ZrNi2RuBe2 [Cmmm], (131) surface, no spin
functional: DFT (r2SCAN)
work function: 4.47 eV